* gaseous SiCl3(OCH2CF3), name: trichloro(2,2,2-trifluoroethoxy)silane: ωB97M-V//ωB97X-D3(BJ) O 2p contribution to the orbital from which the electron is removed in vertical ionisation 46 %, Cl 3p contribution to the orbital from which the electron is removed in vertical ionisation 41 %, H 1s contribution to the orbital from which the electron is removed in vertical ionisation 8 %, C 2p contribution to the orbital from which the electron is removed in vertical ionisation 4 %, r_rms of the orbital vacated on vertical ionisation 2.0 Å
* gas-phase reaction Ru(C2H5)Cp(CO)2 → RuHCp(CO)2 + C2H4: ωB97M(2)//PBE0-D3(BJ) (remark: not checked against measurements) 298 K enthalpy of reaction 67.8 kJ mol⁻¹
* dissociation of an isolated PbBr2 molecule into PbBr and Br⁻ upon capture of a free electron: ωB97M-V//ωB97X-D3(BJ) (remark: not checked against measurements) 0 K thermochemical limit for the reaction -0.45 eV
* the gas-phase dissociative ionization e⁻ + Sb(NH2)2 → Sb(NH2)⁺ + NH2 + 2 e⁻: B2GP-PLYP-D3(BJ)//ωB97X-D3(BJ) (remark: not checked against measurements) 0 K thermochemical limit for the reaction 9.84 eV
* Al2Lu [Fd-3m], stoichiometric crystal: r2SCAN + transition-state theory with r2SCAN vibrations (remark: this method missed its lab check on diffusion in compounds; a lower path may exist) diffusion activation energy Q of Al for net transport, not tracer diffusion, at 300 °C 2.55 eV, log10 D_Al (cm²/s) at 100 °C, net transport, not tracer -35.4, log10 D_Al (cm²/s) at 300 °C, net transport, not tracer -23.4, log10 D_Al (cm²/s) at 400 °C, net transport, not tracer -20.1, Arrhenius prefactor of the net-transport (non-tracer) diffusivity of Al 0.09 cm²/s, ΔV* for Al diffusion (net transport, not tracer) 0.75 atomic volumes
* a-SiO2 with a surface OH coverage of 4.1 per nm², reaction O-H* + Ru(cymene)(chd) → O-Ru(chd)(cymene·H)* (Ru(cymene)(chd) = (1,3-cyclohexadiene)(p-cymene)ruthenium) at a full inhibitor layer of (dimethylamino)trimethylsilane (bound by SiMe3(NMe2) + H* → SiC3H9* + C2H7N; 2.8 per nm²), less one molecule per cell,, 1.45 nm² supercell: rev-vdW-DF2//r2SCAN+rVV10 (remark: not checked against measurements; one patch of a glass that a learned potential made; the slab has a lower form) transition-state energy referenced to the reactants at infinite separation 1.60 eV, Ea from the adsorbed state 2.39 eV, transition-state energy difference between the inhibited and uninhibited surfaces (inhibited − uninhibited, each at its best site) 1.34 eV, ΔE_rxn (separated reactants → adsorbed products) 0.53 eV
* amorphous multicomponent oxide with In, Ga and Zn cations in a mole ratio of 1:1:4, Zn atom (bonded to 4 O; 2.53 Å from the defect) at interstitial H (charge -1; as a hydroxyl; nearest metals Zn at 2.5 Å, Zn at 2.5 Å, Zn at 2.5 Å, Zn at 2.6 Å and Zn at 3.1 Å): r²SCAN (remark: such values missed their lab check; a learned potential made the glass; metals trap two of the electrons, and in HSE06 such forms are almost never as stable as charge +1) ⁶⁷Zn NMR quadrupolar coupling parameter C_Q 18.2 MHz, quadrupolar asymmetry parameter ηQ 0.82
* wurtzite ZnO, Li_Zn-H_i complex, charge 0, C3v symmetry, local vibrational mode: the 5th highest of 5, 2-fold degenerate, in a phonon gap: r²SCAN kinetic energy fraction of the mode localized on the smaller contributor of the 2 Zn neighbors at 2.61 Å from the defect Li 0.06, fraction of the mode's kinetic energy localized on the defect's H atom 0.05, fraction of the mode's kinetic energy on one O atom 0.97 Å from the defect H atom 0.04
* F_i in a-In-Ga-Zn-O (In:Ga:Zn = 3:2:1), site of a threefold-coordinated fluoride anion at charge -1, F bound to In at 2.14 and 2.26 Å and Ga at 2.31 Å, EF at the bottom of the conduction band, ½F2 reference: HSE (remark: a learned potential made the glass; not checked against measurements; one site in one model) energy of formation for charge state -1 -2.45 eV
* dissociation of adsorbed CHOH into adsorbed COH and H on Mo(111): harmonic transition-state theory on rev-vdW-DF2 (remark: this method missed its lab check on barriers) 200 °C forward rate constant, log10(k/s⁻¹) 10.6, 300 °C forward rate constant, log10(k/s⁻¹) 11.0, 400 °C forward rate constant, log10(k/s⁻¹) 11.4, log10 kb (s⁻¹ per site, unit coverages) at 300 °C 5.5
* amorphous In2O3, O atom (bonded to 4 In at 2.15 to 2.55 Å), undefected host, quenched structure no. 2: LAK on r2SCAN geometries (remark: such values missed their lab check; a learned potential made the glass) ¹⁷O QCC (C_Q) 2.54 MHz
* the gas-phase abstraction TaCl5 + SiH3 → TaCl4 + SiH3Cl: PBE0-D3(BJ)//ωB97X-D3(BJ) (remark: the same calculation in ωB97M-V missed its lab check on transition metals' reaction enthalpies; strong spin-orbit coupling is left out) H(products) − H(reactants) at 298 K -96.4 kJ mol⁻¹
* non-crystalline InGaZnO4 formed by cooling at 3 kelvin per picosecond, O atom (bonded to 2 Ga and 1 Zn; 2.84 Å from the defect) at an O vacancy holding one H (charge -1; as H on metal; the missing O was bonded to 1 In, 1 Ga and 2 Zn; nearest metals Ga at 1.7 Å, Zn at 1.9 Å, In at 2.4 Å, Zn at 2.5 Å and Ga at 3.5 Å): LAK on r2SCAN geometries (remark: such values missed their lab check; a learned potential made the glass; it may ionize in a larger cell; metals trap two of the electrons, and in HSE06 such forms are almost never as stable as charge +1) ¹⁷O QCC (C_Q) 4.32 MHz
* TaSi2 [P6222], Ta on Si's site paired with one Si vacancy: GGA-PBEsol (remark: the same calculation in r2SCAN missed its lab check on diffusion in compounds) effective defect formation energy in the stoichiometric compound at 300 °C 3.91 eV
* an isolated pair of neutral Y and Sb atoms, lowest electronic state found, spin-unrestricted: scalar-relativistic ωB97M-V (remark: unlike r2SCAN's) net number of unpaired electrons at 0.4 Å 2, net number of unpaired electrons at 0.45 Å 2, net number of unpaired electrons at 1.5 Å 0.00, net number of unpaired electrons at 1.6 Å 0.00
* ZnF* + H* → Zn* + HF* on the Ir(111) surface: rev-vdW-DF2 (remark: the saddle is only one stage's, and another may be higher; DFT didn't follow the whole path) dTS(Zn-F), breaking bond 1.96 Å, transition-state F–H distance for the bond being formed 1.27 Å, absolute value of the transition-state imaginary frequency, frozen slab 956 cm⁻¹, net charge on the adsorbate at the saddle point (Bader partitioning) 0.40 e, zero-point energy contribution to the forward activation barrier -0.08 eV
* perovskite SrTiO3 with 1 Mg for Ti and 2 Nb for Ti in 8 formula units, lowest arrangement found, stress-free, space group P1, pseudocubic axes a ≤ b ≤ c: LDA (remark: not checked against measurements; the cell is polar, so this may be a frozen ferroelectric's response; omits the quantum motion that keeps real SrTiO3 non-polar; includes local shifts around the defects) P_ionic from formal oxidation states 4.3 μC cm⁻²
* gaseous MoH4⁻, quartet, anion of: molybdenum tetrahydride: PBE0-D3(BJ)//ωB97X-D3(BJ) change in electronic energy from quartet to doublet 0.50 eV
* freestanding ZrO2 membrane with (001) faces and 3 cation layers, derived from the polar oIII polymorph (Pca2_1), P ∥ c, OH⁻(ads) on the P+ face and H⁺(ads) on the P− face, 1 of each per 27 Å² cell: HSE06 on r2SCAN+rVV10 geometries (remark: not checked against measurements; sensitive to the arrangement of H; the k-mesh can miss a band edge) electron affinity from the bulk CBM at the positive polar surface 2.10 eV, electron affinity from the bulk CBM at the negative polar surface 2.37 eV
* tetragonal (P42/nmc) phase of HfO2 doped with Co on 3.12% of cation sites, with 1.56% of the O sites vacant for charge compensation, zero stress, one Hf31CoO63 special quasirandom structure (SQS): GGA-PBEsol (remark: not checked against measurements; the tetragonal cell is distorted, and is tetragonal only on average; the cell is held, and may deform if free) tr(ε∞)/3 5.17
* amorphous multicomponent oxide with In, Ga and Zn cations in a mole ratio of 3:1:2, In atom (bonded to 5 O; 3.61 Å from the defect) at an O vacancy holding one H (charge +1; as H on metal; the missing O was bonded to 3 In and 1 Zn; nearest metals Zn at 2.0 Å, In at 2.2 Å, In at 2.5 Å, In at 2.5 Å and In at 3.6 Å): HSE06 on r2SCAN geometries (remark: such values missed their lab check, which had only other elements; a learned potential made the glass) C_Q (e²qQ/h) of ¹¹⁵In -423 MHz
* O segregant at the N-terminated Rh(111)/WC-type TaN(0001) coincidence interface, 1 solute per 1.00 nm², 16:13 surface unit cell match, twist angle 13.9°, TaN strain 1.5% and 1.5%: RPBE (remark: the same calculation in r2SCAN missed its lab check; an idealized interface, with no sites tried inside the TaN; the fracture surfaces are metastable) Rice-Wang change in work of separation per solute atom, solute on the Rh fracture surface (negative if embrittling) -1.85 eV
* polar orthorhombic ZrO2 (space group 29) with cation-site Pb at 6.25% and compensating O vacancies on 3.12% of the O sublattice, zero stress, one Zr30Pb2O62 special quasirandom structure (SQS): LDA mean static relative permittivity at constant strain 25.6, εaa(0) at fixed strain, a being the long axis 22.8, ε22^S (static) 26.4, εc at fixed strain (static, polar axis) 27.7
* bare TiO2 anatase (101) surface, surface O atom (bonded to 2 Ti, and to Hf of the adsorbate; level with the adsorbate-free surface's top heavy atom; one of 2 alike) beside the adsorbed product of the step Hf(NMe2)4 → Hf(NMe2)3* + NMe2*, adsorbed at a surface density of 0.86 × 10¹⁴ per cm²: HSE06 ΔSCF on r2SCAN+rVV10 geometries (remark: its lab check passed, but had no case like this; the product may have lower forms) O 1s BE (vs. E_vac of the adsorbate-free surface, one-point calibration to experiment) 535.66 eV, O 1s binding energy shift relative to the substrate peak 0.02 eV